First-principles data

With r2SCAN, we obtain for an In atom (bonded to 6 O; 3.81 Å from the defect) at an O vacancy (charge 0; the missing O was bonded to 3 In; nearest metals In at 1.9 Å, In at 1.9 Å, In at 2.0 Å, Ga at 3.5 Å and In at 3.8 Å) in amorphous oxide with a metal composition of In:Ga:Zn = 3:1:1 (remark: such values missed their lab check, which had only other elements; a learned potential made the glass) a nuclear quadrupole interaction constant C_Q(¹¹⁵In) of -140 MHz and a quadrupolar asymmetry of 0.26. Calculations on an In atom (bonded to 6 O; 2.69 Å from the defect) at interstitial H (charge +1; as a hydroxyl; nearest metals Zn at 2.4 Å, Zn at 2.4 Å, In at 2.7 Å, In at 3.4 Å and Ga at 3.5 Å) in amorphous oxide with a metal composition of In:Ga:Zn = 2:2:1 with LAK on r²SCAN geometries (remark: such values missed their lab check, which had only other elements; a learned potential made the glass; the sign means little, as η is near 1) yield a nuclear quadrupole interaction constant C_Q(¹¹⁵In) of -130 MHz. Calculations on an In atom (bonded to 6 O; 3.85 Å from the defect) at an O vacancy holding two H (charge 0; as two H on metals; the missing O was bonded to 3 In; nearest metals In at 2.1 Å, In at 2.1 Å, In at 2.1 Å, Ga at 3.2 Å and Zn at 3.7 Å) in amorphous oxide with a metal composition of In:Ga:Zn = 1:2:1 with r2SCAN (remark: such values missed their lab check, which had only other elements; a learned potential made the glass) yield a nuclear quadrupole interaction constant C_Q(¹¹⁵In) of -402 MHz and a quadrupolar asymmetry of 0.06. With LAK on r²SCAN geometries, we obtain for an In atom (bonded to 6 O; 2.65 Å from the defect) at interstitial H (charge +1; as a hydroxyl; nearest metals In at 2.6 Å, In at 2.7 Å, In at 2.7 Å, In at 2.8 Å and In at 3.0 Å) in In-Zn-O in the amorphous phase (In:Zn at. ratio 5:1) (remark: such values missed their lab check, which had only other elements; a learned potential made the glass) a nuclear quadrupole interaction constant C_Q(¹¹⁵In) of -86 MHz. With HSE06 on r²SCAN geometries, we obtain for an In atom (bonded to 5 O; 3.80 Å from the defect) at interstitial H (charge -1; as H on metal; nearest metals In at 1.8 Å, In at 1.9 Å, Zn at 2.8 Å, Zn at 3.0 Å and Zn at 3.3 Å) in low-density non-crystalline InGaZnO4 (mass density 5.24 g/cm³) (remark: such values missed their lab check, which had only other elements; a learned potential made the glass; usually not the lowest form at this charge; includes a lasting rearrangement of the glass; the sign means little, as η is near 1) a nuclear quadrupole interaction constant C_Q(¹¹⁵In) of -261 MHz. Calculations on an In atom (bonded to 6 O; 3.27 Å from the defect) at interstitial H (charge -1; as H on metal; nearest metals In at 1.8 Å, In at 2.0 Å, In at 3.0 Å, Ga at 3.0 Å and Zn at 3.2 Å) in amorphous oxide with a metal composition of In:Ga:Zn = 2:1:2 with HSE06 on r²SCAN geometries (remark: such values missed their lab check, which had only other elements; a learned potential made the glass; usually not the lowest form at this charge) yield a nuclear quadrupole interaction constant C_Q(¹¹⁵In) of -162 MHz. With HSE06 on r²SCAN geometries, we obtain for an In atom (bonded to 5 O at 2.09 to 2.16 Å) in amorphous In2O3 (defect-free, quenched sample 4) (remark: such values missed their lab check, which had only other elements; a learned potential made the glass) a nuclear quadrupole interaction constant C_Q(¹¹⁵In) of 238 MHz. With LAK on r²SCAN geometries, we obtain for an In atom (bonded to 6 O; 3.95 Å from the defect) at interstitial H (charge -1; as H on metal; nearest metals In at 1.9 Å, In at 1.9 Å, In at 2.8 Å, In at 3.0 Å and In at 3.3 Å) in In-Ga-O in the amorphous phase (In:Ga at. ratio 2:1) (remark: such values missed their lab check, which had only other elements; a learned potential made the glass; usually not the lowest form at this charge; includes a lasting rearrangement of the glass) a nuclear quadrupole interaction constant C_Q(¹¹⁵In) of 205 MHz. With r²SCAN with semicore states, we obtain for an In atom (bonded to 5 O at 2.06 to 2.38 Å) in amorphous oxide with a metal composition of In:Ga:Zn = 1:1:4 (pristine, quenched model 1) (remark: such values missed their lab check, which had only other elements; a learned potential made the glass) a nuclear quadrupole interaction constant C_Q(¹¹⁵In) of 155 MHz. With LAK on r²SCAN geometries, we obtain for an In atom (bonded to 6 O at 2.06 to 2.58 Å) in amorphous oxide with a metal composition of In:Ga:Zn = 3:1:2 (pristine, quenched model 7) (remark: such values missed their lab check, which had only other elements; a learned potential made the glass; the sign means little, as η is near 1) a nuclear quadrupole interaction constant C_Q(¹¹⁵In) of 291 MHz. Calculations on an In atom (bonded to 6 O; 3.28 Å from the defect) at an O vacancy holding one H (charge -1; as H on metal; the missing O was bonded to 2 In and 1 Ga; nearest metals In at 1.7 Å, In at 1.8 Å, In at 2.1 Å, In at 3.0 Å and In at 3.6 Å) in amorphous oxide with a metal composition of In:Ga:Zn = 4:1:1 with LAK on r²SCAN geometries (remark: such values missed their lab check, which had only other elements; a learned potential made the glass; it may ionize in a larger cell; metals trap two of the electrons, and in HSE06 such forms are almost never as stable as charge +1; the sign means little, as η is near 1) yield a nuclear quadrupole interaction constant C_Q(¹¹⁵In) of 215 MHz. Calculations on an In atom (bonded to 6 O; 3.72 Å from the defect) at interstitial H (charge +1; as a hydroxyl; nearest metals In at 2.6 Å, In at 2.6 Å, Ga at 2.7 Å, In at 3.1 Å and Zn at 3.2 Å) in amorphous oxide with a metal composition of In:Ga:Zn = 10:1:1 with r2SCAN (remark: such values missed their lab check, which had only other elements; a learned potential made the glass) yield a nuclear quadrupole interaction constant C_Q(¹¹⁵In) of -129 MHz and a quadrupolar asymmetry of 0.44. With HSE06 on r²SCAN geometries, we obtain for an In atom (bonded to 5 O; 2.97 Å from the defect) at an O vacancy (charge 0; the missing O was bonded to 1 In and 2 Ga; nearest metals Ga at 1.5 Å, In at 1.7 Å, Ga at 2.9 Å, In at 3.0 Å and Zn at 3.2 Å) in amorphous oxide with a metal composition of In:Ga:Zn = 4:2:3 (remark: such values missed their lab check, which had only other elements; a learned potential made the glass) a nuclear quadrupole interaction constant C_Q(¹¹⁵In) of -113 MHz. Calculations on an In atom (neighbours O at 2.07, 2.10, 2.11, 2.13 and 2.34 Å; nearest metal Zn at 2.94 Å; 2.56 Å from the defect) at interstitial H (charge +1; as a hydroxyl; nearest metals In at 2.6 Å, Ga at 2.6 Å, In at 2.8 Å, In at 3.1 Å and In at 3.1 Å) in amorphous oxide with a metal composition of In:Ga:Zn = 3:2:1 with r2SCAN (remark: such values missed their lab check, which had only other elements; a learned potential made the glass; includes a lasting rearrangement of the glass) yield a nuclear quadrupole interaction constant C_Q(¹¹⁵In) of 108 MHz and a quadrupolar asymmetry of 0.66. Calculations on an In atom (bonded to 6 O; 2.68 Å from the defect) at interstitial H (charge -1; as a hydroxyl; nearest metals Ga at 2.3 Å, Zn at 2.5 Å, In at 2.7 Å, In at 2.8 Å and Zn at 2.8 Å) in amorphous oxide with a metal composition of In:Ga:Zn = 2:1:1 with r2SCAN (remark: such values missed their lab check, which had only other elements; a learned potential made the glass; it may ionize in a larger cell; metals trap two of the electrons, and in HSE06 such forms are almost never as stable as charge +1; includes a lasting rearrangement of the glass) yield a nuclear quadrupole interaction constant C_Q(¹¹⁵In) of 142 MHz and a quadrupolar asymmetry of 0.55. With HSE06 on r²SCAN geometries, we obtain for an In atom (with a share of the trapped electrons; neighbours O at 2.07, 2.11, 2.26 and 2.33 Å; nearest metal In at 3.05 Å; 2.78 Å from the defect) at interstitial H (charge -1; as a hydroxyl; nearest metals Zn at 2.4 Å, Zn at 2.5 Å, In at 2.6 Å, In at 2.6 Å and In at 2.8 Å) in In-Zn-O in the amorphous phase (In:Zn at. ratio 1:2) (remark: such values missed their lab check, which had only other elements; a learned potential made the glass; it may ionize in a larger cell; metals trap two of the electrons, and in HSE06 such forms are almost never as stable as charge +1; includes a lasting rearrangement of the glass; the sign means little, as η is near 1) a nuclear quadrupole interaction constant C_Q(¹¹⁵In) of 233 MHz and a quadrupolar asymmetry of 0.97.